r²SCAN+rVV10 run on amorphous Si3N4 with 4.3 NH2 and 4.3 NH per 100 Å² of surface, TiCl4 adsorbed on a full inhibitor layer of acetic acid (bound by AcOH + NH2* → C2H3O2* + NH3; 4.3 per nm²), slab cell with a surface area of 1.16 nm² (remark: not checked against measurements; one patch of a glass that a learned potential made; the slab has a lower form) finished: molecular adsorption energy (negative if bound) = -1.09 eV
rev-vdW-DF2//r²SCAN+rVV10 run on clean Ru(0001), (ethylcyclopentadienyl)(pyrrolyl)ruthenium adsorbed, slab cell with a surface area of 1.01 nm² (remark: this method missed its lab check on desorption; crowded by its periodic images; the adsorbed molecule has a nearly broken bond) finished: molecular adsorption energy (negative if bound) = -3.93 eV
optB88-vdW//r²SCAN+rVV10 run on bare Mo(110), tricarbonyl(trimethylenemethane)ruthenium adsorbed on a full inhibitor layer of bis(dimethylamino)dimethylsilane (bound by SiMe2(NMe2)2 → SiC6H17N2* + ½ H2; 2.0 per nm²), less one molecule per cell,, 1.54 nm² cell (remark: not checked against measurements; the adsorbed molecule has taken so much charge that it has all but reacted; the inhibitors move aside, over an unknown barrier) finished: molecular adsorption energy (negative if bound) = -4.65 eV
r²SCAN+rVV10 run on clean Co(0001), bis(cyclopentadienyl)cobalt adsorbed on a full inhibitor layer of bis(dimethylamino)dimethylsilane (bound by SiMe2(NMe2)2 → SiC6H17N2* + ½ H2; 0.7 per nm²), slab cell with a surface area of 1.47 nm² (remark: not checked against measurements) finished: molecular adsorption energy (negative if bound) = -1.02 eV
optB88-vdW//r²SCAN+rVV10 run on clean Pt(111), tetrakis(tert-butoxo)hafnium adsorbed, slab cell with a surface area of 1.67 nm² (remark: not checked against measurements; its electronic state is in doubt) finished: molecular adsorption energy (negative if bound) = -2.30 eV
optB88-vdW//r²SCAN+rVV10 run on amorphous SiO2 with 4.1 OH per nm², TiCl4 adsorbed on a full inhibitor layer of acetic acid (bound by AcOH + OH* → C2H3O2* + H2O; 3.4 per nm²), less one molecule per cell,, 1.45 nm² cell (remark: not checked against measurements; one patch of a glass that a learned potential made; the slab has a lower form) finished: molecular adsorption energy (negative if bound) = -0.84 eV
r²SCAN+rVV10 run on bare W(110), trichloro(cyclopentadienyl)hafnium adsorbed on a full inhibitor layer of acetic acid (bound by AcOH → C2H3O2* + ½ H2; 7.4 per nm²), less one molecule per cell,, 1.48 nm² cell (remark: not checked against measurements; a better pose may have been missed) finished: molecular adsorption energy (negative if bound) = -0.42 eV
r²SCAN+rVV10 run on amorphous Al2O3 with 7.2×10¹⁴ OH/cm², bis(tert-butylimido)bis(dimethylamido)molybdenum adsorbed on a full inhibitor layer of (dimethylamino)trimethylsilane (bound by SiMe3(NMe2) + H* → SiC3H9* + C2H7N; 2.7 per nm²), less one molecule per cell,, slab cell with a surface area of 1.11 nm² (remark: not checked against measurements; crowded by its periodic images; one patch of a glass that a learned potential made; the slab has a lower form) finished: molecular adsorption energy (negative if bound) = -1.11 eV
rev-vdW-DF2//r²SCAN+rVV10 run on clean TiN(100), bis(cyclopentadienyl)dihydridomolybdenum adsorbed, slab cell with a surface area of 1.16 nm² (remark: not checked against measurements; crowded by its periodic images; the adsorbed molecule has a nearly broken bond) finished: molecular adsorption energy (negative if bound) = -1.79 eV
rev-vdW-DF2//r²SCAN+rVV10 run on hydroxylated monoclinic ZrO2(-111), with 4.5 bridging OH per nm², carrying the product of Mo(CO)6 → Mo(CO)5* + CO, H2 adsorbed, slab cell with a surface area of 1.33 nm² (remark: not checked against measurements) finished: molecular adsorption energy (negative if bound) = -0.16 eV
r²SCAN+rVV10 run on Cu2O(100) with 5.6×10¹⁴ cm⁻² bridging OH (copper native oxide model), bis(ethylcyclopentadienyl)ruthenium adsorbed on a full inhibitor layer of bis(dimethylamino)dimethylsilane (bound by SiMe2(NMe2)2 + H* → SiC4H12N* + C2H7N; 1.4 per nm²), less one molecule per cell,, slab cell with a surface area of 1.43 nm² (remark: not checked against measurements) finished: molecular adsorption energy (negative if bound) = -1.28 eV
optB88-vdW//r²SCAN+rVV10 run on clean TiC(100), MoCl5 adsorbed, slab cell with a surface area of 1.21 nm² (remark: not checked against measurements) finished: molecular adsorption energy (negative if bound) = -4.14 eV
r²SCAN+rVV10 run on hydrogen-terminated 4H-SiC(0001) surface with one H bonded to each topmost Si, tetrakis(dimethylamido)hafnium adsorbed, slab cell with a surface area of 0.98 nm² (remark: not checked against measurements; on the hexagonally stacked one of this polytype's two terraces) finished: molecular adsorption energy (negative if bound) = -0.59 eV
HSE06-D3(BJ)//r²SCAN+rVV10 run on amorphous TiO2 with 4.1 OH per nm², bis(ethylcyclopentadienyl)ruthenium adsorbed on a full inhibitor layer of butanethiol (bound by BuSH + OH* → C4H9S* + H2O; 2.7 per nm²), less one molecule per cell,, 1.46 nm² cell (remark: not checked against measurements; one patch of a glass that a learned potential made) finished: molecular adsorption energy (negative if bound) = -0.94 eV
optB88-vdW//r²SCAN+rVV10 run on clean Cu(111), p-toluidine adsorbed, slab cell with a surface area of 0.88 nm² (remark: not checked against measurements) finished: molecular adsorption energy (negative if bound) = -1.10 eV
r²SCAN+rVV10 run on amorphous HfO2 with 6.7×10¹⁴ OH/cm², Hf(NO3)4 adsorbed, slab cell with a surface area of 1.19 nm² (remark: not checked against measurements; a lower, reacted state exists; one patch of a glass that a learned potential made) finished: molecular adsorption energy (negative if bound) = -2.53 eV
r²SCAN+rVV10 run on disordered RuO2 layer on Ru(0001), with 3.8 OH per nm² (a model of ruthenium's native oxide), HfCl4 adsorbed on a full inhibitor layer of bis(dimethylamino)dimethylsilane (bound by SiMe2(NMe2)2 + H* → SiC4H12N* + C2H7N; 1.9 per nm²), slab cell with a surface area of 1.57 nm² (remark: not checked against measurements; one patch of a glass that a learned potential made) finished: molecular adsorption energy (negative if bound) = -0.73 eV